DFT results

perovskite-phase SrTiO3 with Hf occupying 1 of the Ti sites in 4 formula units, (001) film at +1% biaxial strain, space group P1 by r²SCAN+rVV10 (remark: not checked against measurements; for one orientation of the dopants) -> fraction of O character at the top of the valence band 0.97, Ti character of the CBM 0.88, O character of the CBM 0.10
SrTiO3 in the perovskite structure with 1 La and 1 Al substituting for Sr and Ti, respectively, per 4 f.u., lowest arrangement found, (001) film at -2% biaxial strain, space group P2 by HSE06 on r²SCAN+rVV10 geometries (remark: not checked against measurements; for one orientation of the dopants) -> calculated band gap 3.6 eV